Calculated properties

[SevenNet-0 (machine-learned potential)] tetragonal barium tin ruthenium oxide (Ba2SnRuO6) (No. 123): wavenumber of the lowest-lying optical phonon at the Brillouin zone centre (negative if imaginary) = 81.91 1/cm
[DFT-PBEsol] YInN2 (P4/mmm): calculated density = 7.093 g/cm³, mean distance to the closest neighbouring atom = 2.385 Å, a = 3.372 Å, unit cell dimension c = 4.770 Å, average nearest-neighbor distance at the 6-coordinate In site = 2.385 Å
[LAK] monoclinic nickel palladium silicide (NiPdSi2) (No. 11): calculated E_g = 0.00 eV
[MACE-MPA-0 (machine-learned potential)] orthorhombic W-Fe compound WFe (No. 65), (001) biaxial strain, ε_∥ = -3.6%, ε_⊥ = 0: ΔE vs. the undeformed cell = 81.85 meV/atom, average in-plane stress (σ_xx + σ_yy)/2 (tensile > 0) = -31.18 GPa